{"compound": "α-cristobalite SiO2 (101) with silanol number α_OH = 4.9 nm⁻² (single silanols)", "system": "surface O atom (bonded to Si, and to Sn of the adsorbate; 0.3 Å below the adsorbate-free surface's top heavy atom) beside the adsorbed product of the step O-SnCl* + Sb(SiMe3)3 → O-Sn(Sb(SiMe3)2)* + SiMe3Cl (earlier: SnCl2 binds at O-H and loses Cl as HCl), adsorbate coverage of 0.61 per nm²", "method": "HSE06 ΔSCF on r2SCAN+rVV10 geometries", "remark": "its lab check passed, but had no case like this; the product may have lower forms; less sure, as electrons probably drifted into a level that the hole pulls down", "O 1s BE (vs. E_vac of the adsorbate-free surface, one-point calibration to experiment) [eV]": 535.85, "XPS chemical shift of O 1s from the substrate component [eV]": -2.10}
{"compound": "Fe replacing Ga near the amorphous SiO2/amorphous InGaZnO4 interface (structural model 2)", "system": "a-InGaZnO4 side of interface 1, d = 4.1 Å", "method": "DFT (r2SCAN)", "remark": "one site in one model; shallow levels aren't counted; includes a wider rearrangement of the stack", "stable charge state at the a-InGaZnO4 VBM [e]": 2}
{"compound": "CoCl2(10-14) with a single CoCl2 unit added", "system": "added Co atom (originally bonded to 4 Cl) carrying 2 NH3, surface unit cell of 1.49 nm²", "method": "r2SCAN+rVV10", "q_Bader(Co) [e]": 1.23, "summed ligand Bader charge [e]": 0.21, "outward displacement of the Co atom [Å]": 0.54, "shortest Co–surface bond length [Å]": 2.36, "number of bonds anchoring the cobalt atom to the surface that remain": 3}
{"compound": "an N dangling bond (backed by two Si) with added F near the interface of nitrided SiO2 on Si0.75Ge0.25(110) strained to Si", "system": "0.2 Å into the Si0.75Ge0.25 from interface 2", "method": "hybrid DFT (HSE06)", "remark": "one site in one model; the defect moves or rebonds away from this site; the site was built around H, so may be tight; a lower structure may be missing; not checked against measurements", "F binding energy (positive if bound) relative to interstitial F 5.9 Å into amorphous SiO2, Fermi level at the VBM of Si0.75Ge0.25 [eV]": -2.21, "F dissociation energy to an interstitial site 5.9 Å into a-SiO2, midgap E_F of Si0.75Ge0.25 (positive if bound) [eV]": -2.31, "E_b,F (positive if bound) w.r.t. interstitial F 5.9 Å into amorphous SiO2 at E_F = E_C(Si0.75Ge0.25) [eV]": -2.75}
{"compound": "amorphous In-Ga-Zn oxide (In:Ga:Zn = 2:3:1)", "system": "Ga atom (bonded to 4 O; 2.50 Å from the defect) at interstitial H (charge -1; as H on metal; nearest metals Ga at 1.6 Å, Ga at 2.3 Å, Ga at 2.5 Å, Ga at 2.7 Å and Ga at 3.0 Å)", "method": "DFT (r2SCAN)", "remark": "such values missed their lab check; a learned potential made the glass; usually not the lowest form at this charge", "⁷¹Ga quadrupolar coupling constant C_Q [MHz]": 19.8, "electric field gradient asymmetry parameter": 0.75}
{"compound": "originally adsorbate-free Si(111) in the (2×2) adatom/rest-atom reconstruction, with 3.9 F nm⁻² added by adsorption", "system": "removal of one surface atom as SiF4(g), surface unit cell of 1.53 nm²", "method": "HSE06//r2SCAN+rVV10", "remark": "not checked against measurements; an upper bound", "energy cost of removal at the easiest site found, with any ligands abstracted from the surface [eV]": 3.25}
{"compound": "amorphous-phase Hf2Si2O5N2", "system": "reaction Si-O + H2 → Si-H + H-O of one molecule with one Si-O bond, at one 1.61 Å bond picked for a low transition state, with the attacked Si bonded to 3 O and 1 N, and the leaving O to 1 Si and 1 Hf at an angle of 97° to the bond, before the molecule comes", "method": "r2SCAN+rVV10", "remark": "a learned potential made the glass", "net Bader charge of the silicon atom under attack [e]": 3.19, "Bader charge on the leaving O atom [e]": -1.50}
{"compound": "α-In2Se3-prototype In2S3 bilayer (top layer fourfold side down, bottom layer fourfold side up) sliding from AcBbA BcCaB to AcBbA CaAbC", "system": "biaxially strained by +4%, stacking written from the bottom layer up, anion sites capitalized", "method": "optB86b-vdW", "remark": "not checked against measurements; this method probably binds layers somewhat too strongly; a change to the β form may be easier than sliding", "sliding energy barrier [meV per unit cell]": 28.73, "energy barrier per unit area for interlayer sliding [meV Å⁻²]": 2.035}
{"compound": "scission of surface-bound Al(CH3)3 into surface-bound Al(CH3)2 and CH3 on Mo(110) predosed with O to 6.2 atoms/nm²", "system": "1.12 nm² surface supercell", "method": "rev-vdW-DF2", "remark": "this method missed its lab check on clean surfaces' barriers", "E_TS relative to the gas-phase reactant [eV]": -1.32}
{"compound": "reaction Rh(EtCp)(cod)* → Rh(EtCp)* + cod* on Rh(211)", "system": "cod: 1,5-cyclooctadiene", "method": "harmonic transition-state theory on rev-vdW-DF2", "remark": "this method missed its lab check on barriers; the barrier may be far too high, as the path may not begin at the reactant's lowest pose; DFT didn't follow the whole path", "log10 of the reactive sticking coefficient at 300 °C": 0.0}
{"compound": "reaction intermediate for cleavage of the In–N bond in In(OH)2(H2O)-NHIn(OH)2(H2O) (InN cluster model) by H3PO4 in aqueous solution", "system": "3 further explicit waters, etchant at 1 mol/L, a path on which the metal first binds the new group; at this point: with the bond whole and a new group other than water on the metal", "method": "ωB97M-V/SMD//B3LYP-D4", "Wiberg bond index (WBI) for the In-N bond to the departing group": 0.45, "q_IAO(central In) [e]": 1.55, "IAO charge q(N) of the leaving atom [e]": -1.00}
{"compound": "c-In2O3", "system": "Mo substituting for In (Mo_In), defect charge +2, S = 1/2, In position (6 × O, d_avg = 2.19 Å), ~C2 point symmetry", "method": "PBEsol on HSE06 geometries", "total spin population on the In atoms [electrons]": 0.11, "total spin population on the Mo atoms [electrons]": 0.63, "total spin population on the O atoms [electrons]": 0.26}
{"compound": "gaseous TiO", "system": "name: titanium monoxide", "method": "binary-encounter-Bethe (BEB) theory on G0W0 levels//ωB97X-D3(BJ)", "remark": "not checked against measurements", "total ionisation cross section σ_ion for 8 eV electrons [Å²]": 0.231, "total ionisation cross section σ_ion for 10 eV electrons [Å²]": 0.772, "total ionisation cross section σ_ion for 12 eV electrons [Å²]": 1.33, "total ionisation cross section σ_ion for 15 eV electrons [Å²]": 2.39, "total ionisation cross section σ_ion for 20 eV electrons [Å²]": 3.70, "total ionisation cross section σ_ion for 30 eV electrons [Å²]": 5.13}
{"compound": "wurtzite GaN", "space_group": "P6_3mc", "system": "Nb substituting for Ga (Nb_Ga), ground-state configuration in each charge state", "method": "DD-r2SCAN", "remark": "not checked against measurements", "minimum principal component of the elastic dipole tensor for q = 0 (positive = expansive) [eV]": 5.4, "intermediate eigenvalue of the elastic dipole tensor in charge state 0 (positive for lattice expansion) [eV]": 11.1, "elastic dipole tensor, max. principal value (q = 0, > 0 for expansion) [eV]": 11.1}
{"compound": "fluorinated bixbyite Y2O3(111), with 3.1 bridging F per nm²", "system": "surface Y atom (bonded to 5 O, and to O of the adsorbate; 1.4 Å below the adsorbate-free surface's top heavy atom) beside reacted acetylacetone (enol) (split into C5H7O2 (on Y) and H (on O)), coverage 0.52 per nm²", "method": "r2SCAN on r2SCAN+rVV10 geometries", "remark": "other products may be lower", "ground-state partial charge on Y from Bader analysis [e]": 2.22, "Bader atomic charge q(Y) in the core-hole final state, hole charge counted [e]": 2.52}
{"compound": "atomic C adsorbed on Co/Si-terminated CoSi(100) precovered with 3.4 CO per nm²", "system": "1.17 nm² cell", "method": "rev-vdW-DF2", "remark": "this method missed its lab check on clean surfaces; the surface itself rearranges", "ΔE_f [CH4(g)/H2(g) reference] [eV]": 2.51, "weakening of adsorption relative to the clean surface (positive if weaker) [eV]": -0.04}